First-principles data

Task: estimate the DFT (r2SCAN) result for the bcc Mo Σ11 (332)[1-10] symmetric tilt grain boundary containing H (most stable interstitial site, one solute atom per 0.93 nm²) (remark: this method missed its lab check).
Answer: segregation energy from an interstitial site in bulk Mo (negative if bound) -0.83 eV

Task: estimate the r²SCAN+rVV10 result for aniline adsorbed on bare β-Mo2N(001) (coverage 0.69 per nm², intact) (remark: the surface is metastable, as it has a lower form).
Answer: net Bader charge on the adsorbate -0.84 e and work function change on adsorption -0.17 eV

Task: estimate the B2GP-PLYP-D3(BJ)//ωB97X-D3(BJ) result for the loss of H⁻ from RuH2Cl2 on gas-phase electron attachment to leave neutral RuHCl2 (remark: not checked against measurements).
Answer: thermochemical threshold energy at 0 K 1.92 eV

Task: estimate the ωB97M-V/SMD//B3LYP-D4 with 12 explicit outer waters plus a DLPNO-CCSD(T) correction found without them result for the complex formation equilibrium [Al(H2O)6]³⁺ + C4H4O6²⁻ ⇄ [Al(C4H4O6)(H2O)4]⁺ + 2 H2O in aqueous medium (ligand, in any protonation state: L-tartrate) (remark: the same calculation in ωB97M-V/SMD missed its lab check; the method's mean absolute error on like measurements is 2.3 log units).
Answer: log10 of the binding constant at 25 °C 8.2

Q: What does transition-state theory with Eckart tunneling on ωB97M-V//ωB97X-D3(BJ) give for the gas-phase silylation ZnCl2 + SiH4 → Zn(SiH3)Cl + HCl (remark: not checked against measurements)?
A: The log10 of the reaction probability per collision (100 °C, high-pressure limit) is -24.7, the log10 of the reaction probability per collision (200 °C, high-pressure limit) is -20.0, the log10 of the reaction probability per collision (300 °C, high-pressure limit) is -16.9 and the log10 of the reaction probability per collision (400 °C, high-pressure limit) is -14.6.

Q: What does DFT (r2SCAN) give for the asymmetric 80° grain boundary (1 0 1)/(1 -1 0) in MnP-type NiSi?
A: The excess volume per area is 0.14 Å, the shortest Si-Si distance is 2.34 Å, the shortest Si-Ni distance is 2.19 Å and the shortest Ni-Ni distance is 2.43 Å.

Task: estimate the r²SCAN with semicore states result for an In atom (bonded to 6 O at 2.11 to 2.28 Å) in amorphous In-Zn oxide (In:Zn = 1:1) (defect-free, quenched sample 3) (remark: such values missed their lab check, which had only other elements; a learned potential made the glass).
Answer: quadrupole coupling C_Q of ¹¹⁵In 164 MHz

Task: estimate the ωB97X-D3(BJ) result for gaseous Mo(MeCp)(NO)⁺ (doublet, cation of: (methylcyclopentadienyl)(nitrosyl)molybdenum).
Answer: zero-point energy 3.307 eV

Task: estimate the ωB97M(2)//PBE0-D3(BJ) result for the gas-phase reaction Ni(vtms)(CO)3 → Ni(CO)3 + SiMe3(vinyl) (vtms: vinyltrimethylsilane) (remark: this method missed its lab check).
Answer: bond dissociation enthalpy at 298 K 126.0 kJ/mol

Q: What does HSE06 on r²SCAN+rVV10 geometries give for AlN (wurtzite) ((0001) film at -2% biaxial strain, lowest unconstrained path found for polarization reversal in 48 formula units)?
A: The computed band gap (at the transition state) is 5.4 eV.

Q: What does DFT (r2SCAN) give for GaN (wurtzite), Sc content 25% of cation sites ((0001) film at +1% biaxial strain, one quasi-random Ga36Sc12N48 cell) (remark: not checked against measurements)?
A: The longitudinal sound speed along c at open circuit is 7.20 km/s.

Q: What does r²SCAN on HSE06 geometries give for the (Al_Si–Fe_i) defect complex in elemental silicon (Si) (charge +1, spin 2, about Cs symmetry, nucleus: Al with 4 Si at 2.37 to 2.51 Å and 1 Fe at 2.45 Å, part of the defect, 2.45 Å from the atom with the most spin) (remark: the isotropic part lacks core polarization)?
A: The isotropic ²⁷Al hyperfine coupling a is -0.70 MHz and the axial ²⁷Al hyperfine coupling b (A∥ = a + 2b) is 1.45 MHz.

Task: estimate the rev-vdW-DF2 result for the reaction Si2Cl6* → 2 SiCl3* on Si-terminated C49-TiSi2(021) (axes a < c < b) (remark: not checked against measurements).
Answer: reaction energy (each species adsorbed separately) -1.22 eV

Q: What does LAK ΔSCF on r²SCAN geometries give for an In atom (neighbours O at 2.03, 2.17, 2.20, 2.28 and 2.42 Å; H at 1.80 Å; nearest metal Ga at 2.96 Å; 1.8 Å from the defect) at interstitial H (charge -1; as H on metal; nearest metals In at 1.8 Å, Zn at 1.9 Å, Zn at 2.1 Å, Zn at 2.3 Å and In at 3.2 Å) in amorphous InGaZnO4 quenched at 3 K/ps (remark: not checked against measurements; a learned potential made the glass; usually not the lowest form at this charge; includes a lasting rearrangement of the glass; without the cell's charged background, about 0.2 eV higher per unit of positive charge)?
A: The core-level In 3d binding-energy shift (relative to its element's mean in the defect-free film) is -0.35 eV.

Q: What does scalar-relativistic r²SCAN give for an isolated neutral He–La atom pair (lowest electronic state found)?
A: The energy of the next electron configuration found above the lowest (1.5 Å apart) is 0.45 eV, the energy of the next electron configuration found above the lowest (1.6 Å apart) is 0.33 eV, the energy of the next electron configuration found above the lowest (1.8 Å apart) is 0.17 eV, the energy of the next electron configuration found above the lowest (2 Å apart) is 0.07 eV, the energy of the next electron configuration found above the lowest (2.2 Å apart) is 0.03 eV and the energy of the next electron configuration found above the lowest (2.4 Å apart) is 0.01 eV.

Q: What does HSE06 ΔSCF on r²SCAN+rVV10 geometries give for an O atom (in C2H8HfInO3; bonded to H and Hf; accepting an H bond from O) of the adsorbed product of the step Hf-O-H* + InMe3 → Hf-O-InMe2* + CH4 (earlier: HfCl4 binds at O-H and loses Cl as HCl, then H2O replaces the grafted group's Cl with OH, releasing HCl (three times)) on α-cristobalite SiO2(101) surface with 4.9 single silanol groups per nm² (coverage 0.61 per nm²) (remark: its lab check passed, but had no case like this; the product may have lower forms)?
A: The core-level O 1s binding energy (from the vacuum level of the adsorbate-free surface, calibrated to one measured line) is 537.66 eV and the core-level O 1s binding-energy shift (relative to the substrate's own line) is -0.29 eV.

Q: What does r²SCAN+rVV10 give for a surface Zn atom (bonded to 3 O, and to F of the adsorbate; 1.2 Å below the adsorbate-free surface's top heavy atom) beside reacted HF (split into F (on Zn) and H (on O)) on hydroxylated wurtzite ZnO(0001), with 5.6 bridging OH per nm² (coverage 0.92 per nm²) (remark: the slab has an unscreened polarization field; other products may be lower)?
A: The shortest bond length Zn-O is 1.98 Å, the longest bond length Zn-O is 2.01 Å and the bond length Zn-F (to the adsorbate) is 1.93 Å.

Q: What does DFT (PBEsol) give for one adsorbed Mn atom on an Ta(110) substrate (remark: the same calculation in r2SCAN+rVV10 missed its lab check on barriers)?
A: The hopping diffusion barrier in the easiest direction is 0.399 eV.

Task: estimate the r²SCAN+rVV10 result for vacancy-compensated Pr-doped HfO2 (monoclinic, P21/c) with 12.5% Pr on cation sites and 3.12% vacancies on O sites (stress-free, one quasi-random Hf28Pr4O62 cell) (remark: not checked against measurements).
Answer: mean optical permittivity 4.51

Task: estimate the DFT (r2SCAN) result for Cu (space group Fm-3m) (in biaxial tension in (110), equal strains in the plane, free along its normal) (remark: past the first instability in r2SCAN).
Answer: strain energy (at 8% biaxial strain) 110.4 meV/atom, strain energy (at 10% biaxial strain) 164.6 meV/atom, strain energy (at 12% biaxial strain) 225.8 meV/atom, strain energy (at 14% biaxial strain) 292.9 meV/atom, strain energy (at 16% biaxial strain) 364.6 meV/atom and strain energy (at 18% biaxial strain) 439.7 meV/atom

Q: What does r²SCAN-D4//ωB97X-D3(BJ) give for the product complex of the gas-phase protolysis Hf(N(CH3)2)4 + HCl → Hf(N(CH3)2)3Cl + HN(CH3)2 (singlet) (remark: not checked against measurements)?
A: The enthalpy at 298 K relative to the separated reactants is -180.6 kJ/mol.

Q: What does DFT (r2SCAN) give for H interstitial in 2:3:1 (In:Ga:Zn) amorphous In-Ga-Zn oxide (174-atom sample no. 1, Fermi level at the conduction band minimum, against ½H2) (remark: a learned potential made the glass; not checked against measurements; includes a lasting rearrangement of the glass)?
A: The formation energy at the most stable site (charge -1, as a hydroxyl beside two trapped electrons) is 0.69 eV.

Q: What does ωB97M-V//r²SCAN+rVV10 give for the reaction GaCl3(g) → GaCl2* + Cl* (dissociative adsorption; GaCl2 goes to the Ge atom and Cl to the Si atom) at the two atoms of one dimer (bare Si and bare Ge) on otherwise H-terminated Si(001)-(2×1) (2.36 nm² cell) (remark: not checked against measurements)?
A: The reaction energy (from the separated reactants to the product) is -2.77 eV.

Task: estimate the r²SCAN+rVV10//rev-vdW-DF2 result for adsorbed AlH(Me-amd) on ruthenium (0001) (Me-amd: N,N'-dimethylacetamidinate) (remark: the same calculation in rev-vdW-DF2 missed its lab check).
Answer: formation energy (against Al(s), CH4(g), NH3(g) and H2(g)) 1.30 eV